| Crystal | System | Theory | Remark | Transition level above valence band of 4H-SiC (+2/+1) [eV] | Transition level above valence band of 4H-SiC (+1/0) [eV] |
|---|---|---|---|---|---|
| near-interface oxygen interstitial in SiO₂/4H-SiC(112̄0) | 0.0 Å deep in the amorphous SiO₂ measured from interface #1, number of Si bonds 3 for charge +2 e and 2 for charge -2 e | HISS | one site in one model; a metastable level in HSE06; includes a wider rearrangement of the stack; the defect moves or rebonds away from this site; its depth differs with its charge; the same calculation in HSE06 missed its lab check | 1.58 | 0.86 |